First-principles data

1. tantalum chromium aluminum carbide (Ta$_{3}$CrAl$_{2}$C) [Fd-3m]: r2SCAN states at the Fermi level 0.29 per eV per atom
2. C$_{10}$H$_{6}$Cd$_{2}$Cl$_{4}$CuN$_{4}$O$_{4}$ [C2/c]: r²SCAN+rVV10 mean Bader basin volume (Cl) 31.4 Å³
3. CaReO$_{4}$Cl [C2/m]: HSE06 computed least direct gap 4.16 eV, computed band gap with spin-orbit coupling 4.14 eV, computed least direct gap with spin-orbit coupling 4.14 eV
4. CoNi$_{3}$ intermetallic [I4/mmm]: r2SCAN interband ε2 (0.5 eV) 59, interband ε2 (0.75 eV) 48, interband ε2 (1 eV) 33, interband ε2 (1.25 eV) 28, interband ε2 (1.5 eV) 29, interband ε2 (2 eV) 25
5. niobium vanadium silicide (NbVSi) [Pnma]: r2SCAN mean Bader charge (Nb) 0.85 e, mean Bader charge (V) 0.65 e, mean Bader charge (Si) -1.49 e
6. magnesium scandium niobium nitride (Mg$_{2}$ScNbN$_{4}$) [P2/m]: HSE06 computed band gap 1.09 eV
7. Li2BeGeS4 [I-4]: r2SCAN hole mass (in the ab plane) 1.0 m_e, hole mass (along c) 0.68 m_e
8. K$_{2}$Mn(SO$_{4}$)F$_{3}$ [Pbcn]: r²SCAN+U distance to the next valence band of its spin 0.00 eV